{"formula": "Ni2CoSn intermetallic", "sg": "F-43m", "xc": "r²SCAN", "ΔE_f [eV per atom]": 0.02}
{"formula": "CuZrF6", "sg": "P-3", "xc": "OFR2", "remark": "doubtful: it includes the strain energy of another functional's geometry", "ΔE_f [eV per atom]": -2.78}
{"formula": "WBi2 intermetallic", "sg": "I4/mcm", "xc": "r²SCAN", "ΔE_f [eV per atom]": 0.71}
{"formula": "CoGaAl2 intermetallic", "sg": "Cmcm", "xc": "PET-OMat-S (machine-learned potential)", "ΔE_f [eV per atom]": -0.30}